Computed values

r2SCAN+rVV10+SOC run on orthorhombic Ca2In3 (100) surface (No. 43), 5.4 Å film (remark: doubtful: it includes the strain energy of another functional's geometry) finished: surface energy = 0.83 J/m2
LAK run on monoclinic Pb3S2Te (010) surface (No. 15), 19.5 Å film (remark: doubtful: it includes the strain energy of another functional's geometry) finished: surface energy = 0.27 J/m2
DFT-PBEsol run on monoclinic C3Ti2Zr2 (010) surface (No. 12), 8.1 Å film finished: surface energy = 3.13 J/m2
DFT-PBEsol run on tetragonal Co2Fe5NiPt2 (110) surface (No. 99), 3.8 Å film finished: surface energy = 2.51 J/m2
DFT (r2SCAN) run on rhombohedral HfNiSi (10-11) surface (No. 166), 10.5 Å film finished: surface energy = 2.09 J/m2
hybrid DFT (HSE06) run on rhombohedral ordered Cd0.4Zn0.6Se (11-20) surface (No. 160), 6.1 Å film finished: surface energy = 0.34 J/m2
hybrid DFT (HSE06) run on Co5Pt2 (C2/m), (001) surface, 11.4 Å film (remark: doubtful: it includes the strain energy of another functional's geometry) finished: surface energy = 1.54 J/m2
r2SCAN+SOC run on tetragonal Au2Sn (101) surface (No. 139), 17.0 Å film (remark: doubtful: it includes the strain energy of another functional's geometry) finished: surface energy = 0.59 J/m2
DFT-PBEsol run on orthorhombic Al2Ti (100) surface (No. 59), 7.7 Å film finished: surface energy = 1.60 J/m2
DFT (r2SCAN) run on orthorhombic Mo2Ta3W (100) surface (No. 65), 6.9 Å film finished: surface energy = 2.91 J/m2
DFT-PBEsol run on tetragonal Fe3MnNi2 (110) surface (No. 99), 4.0 Å film finished: surface energy = 2.33 J/m2
SevenNet-l3i5 (machine-learned potential) run on hexagonal CoNb2Ni3 (10-10) surface (No. 194), 8.2 Å film finished: surface energy = 1.72 J/m2
hybrid DFT (HSE06) run on Ca3N2 (P-3m1), (11-20) surface, 7.7 Å film finished: surface energy = 1.04 J/m2
vdW-DF3-opt2 run on orthorhombic Ag2GeS2Se (110) surface (No. 36), 18.0 Å film (remark: doubtful: it includes the strain energy of another functional's geometry) finished: surface energy = 0.39 J/m2
DFT-PBEsol run on hexagonal Laves phase TaV2 (10-10) surface, 4.4 Å film finished: surface energy = 3.08 J/m2
r2SCAN+SOC run on rhombohedral CGaTi2 (11-20) surface (No. 160), 4.6 Å film (remark: doubtful: it includes the strain energy of another functional's geometry) finished: surface energy = 2.44 J/m2
r2SCAN+rVV10 run on orthorhombic Si6VW2 (010) surface (No. 71), 15.6 Å film (remark: doubtful: it includes the strain energy of another functional's geometry) finished: surface energy = 2.85 J/m2
DFT (r2SCAN) run on orthorhombic PtTa (001) surface (No. 51), 10.0 Å film finished: surface energy = 2.46 J/m2
MACE-MPA-0 (machine-learned potential) run on orthorhombic CoFe2Ni3 (010) surface (No. 65), 5.2 Å film finished: surface energy = 2.40 J/m2
EAM (force field) run on trigonal Ag2Pd7 (10-10) surface (No. 162), 8.3 Å film finished: surface energy = 1.53 J/m2
PET-OMat-S (machine-learned potential) run on AgSn2Bi (Cmcm), (001) surface, 8.5 Å film finished: surface energy = 0.39 J/m2
DFT (r2SCAN) run on trigonal AuBiPdSn (11-20) surface (No. 156), 6.4 Å film finished: surface energy = 0.75 J/m2
vdW-DF3-opt2 run on Hf2ZrC3 (I4/mmm), (110) surface, 4.6 Å film (remark: doubtful: it includes the strain energy of another functional's geometry) finished: surface energy = 2.13 J/m2
hybrid DFT (HSE06) run on Nb2Ir2In (P4/mbm), (100) surface, 3.8 Å film (remark: doubtful: it includes the strain energy of another functional's geometry) finished: surface energy = 2.19 J/m2
AM05 run on Zr3Ta2C5 (C2/m), (100) surface, 14.0 Å film (remark: doubtful: it includes the strain energy of another functional's geometry) finished: surface energy = 4.36 J/m2
BLYP+D3 run on orthorhombic copper silver sulfide (100) surface (No. 62), 11.9 Å film (remark: doubtful: it includes the strain energy of another functional's geometry) finished: surface energy = 1.53 J/m2
DFT (r2SCAN) run on tetragonal Ir5TaW4 (110) surface (No. 123), 3.9 Å film finished: surface energy = 3.31 J/m2
hybrid DFT (HSE06) run on Fe3Al2 (Fdd2), (100) surface, 6.4 Å film (remark: doubtful: it includes the strain energy of another functional's geometry) finished: surface energy = 1.70 J/m2
r2SCAN+rVV10 run on rhombohedral Co5Pd3 (11-20) surface (No. 160), 6.5 Å film (remark: doubtful: it includes the strain energy of another functional's geometry) finished: surface energy = 2.19 J/m2
hybrid DFT (HSE06) run on tetragonal AgBa5Zn4 (110) surface (No. 123), 11.3 Å film (remark: doubtful: it includes the strain energy of another functional's geometry) finished: surface energy = 0.42 J/m2
DFT-PBEsol run on hexagonal FeSn2Y6 (10-10) surface (No. 189), 7.0 Å film finished: surface energy = 1.18 J/m2
r2SCAN+D3(BJ)-ATM+SOC run on tetragonal Nb2Pt (101) surface (No. 140), 8.0 Å film (remark: doubtful: it includes the strain energy of another functional's geometry) finished: surface energy = 2.74 J/m2